Computed values

PBEsol gives N-doped tetragonal (P42/nmc) Hf$_{0.5}$Zr$_{0.5}$O$_2$ with N on 3.12% of anion sites and charge-compensating O vacancies on 1.56% of O sites (epitaxially strained to the (111) plane of the polar phase at -2% biaxial strain, in its own lowest-energy orientation, single Hf$_{16}$Zr$_{16}$O$_{61}$N$_2$ SQS) (remark: not checked against measurements) a shortest edge of the pseudocubic cell of 5.064 Å, a middle edge of the pseudocubic cell of 5.074 Å and a longest edge of the pseudocubic cell of 5.137 Å.